Simulation summary

Compound & System & Theory & Remark & Result \\
\hline
gas-phase reaction ReCp(CO)2(NCMe) → ReCp(CO)2 + MeCN & NCMe: acetonitrile & ωB97M(2)//PBE0-D3(BJ) & not checked against measurements & bond dissociation enthalpy at 298 K 180.6 kJ/mol \\
electron-induced cleavage of a free Hf(OH)3 molecule into neutral Hf(OH)2, the OH⁺ fragment ion and 2 outgoing electrons & - & B2GP-PLYP-D3(BJ)//ωB97X-D3(BJ) & not checked against measurements & thermochemical threshold Eth(0 K) 18.39 eV \\
amorphous In-Zn-O with In:Zn = 1:3 & Zn atom (bonded to 4 O and 1 H; to 4 O without the defect; 1.71 Å from the defect) at interstitial H (charge -1; as H on metal; nearest metals Zn at 1.7 Å, Zn at 1.7 Å, Zn at 2.5 Å, Zn at 2.7 Å and Zn at 2.8 Å) & HSE06 on r²SCAN geometries & such values missed their lab check; a learned potential made the glass; usually not the lowest form at this charge & ⁶⁷Zn quadrupole coupling constant (C_Q) 17.9 MHz \\
isolated Fe atom on a suspended pristine 1H-WSe2 monolayer & adsorption configuration, supercell of 81 atoms excluding the adatom & r²SCAN+rVV10 & - & highest occupied molecular orbital (HOMO) energy with respect to the vacuum on the atom's side of the sheet -4.41 eV; E_LUMO − E_vac (atom side) -3.49 eV \\